Sc₂S (P4/nmm), (100) plane strained biaxially by -0.75% by HSE06 → min. optical phonon freq. at Γ (imag. as negative) 123.6 cm^-1
Ti₂HfNi (P4/mmm) by HISS → min. optical phonon freq. at Γ (imag. as negative) 97.38 cm^-1
Ga₄AsPSb₂ (I-4), uniaxial strain ∥ [100]: +0.5% by PET-OMAD-S (machine-learned potential) → min. optical phonon freq. at Γ (imag. as negative) 67.17 cm^-1
Cd₂Hg₃STe₄ (Cm), uniaxial strain ∥ [010]: -0.8% by PBEsol → min. optical phonon freq. at Γ (imag. as negative) 19.48 cm^-1
ZrMo₂N (P4/nmm) by PET-OMAD-S (machine-learned potential) → min. optical phonon freq. at Γ (imag. as negative) 96.26 cm^-1
AgCuZn₄ (P4/mmm) by r2SCAN → min. optical phonon freq. at Γ (imag. as negative) 91.96 cm^-1
Ba2RuAlO6 (Fm-3m), +1.5% shear strain between [110] and [001] by HSE06 (remark: not the ground state) → min. optical phonon freq. at Γ (imag. as negative) 138.2 cm^-1
Ni₅Ag (Cmmm) by PBEsol → min. optical phonon freq. at Γ (imag. as negative) 139.5 cm^-1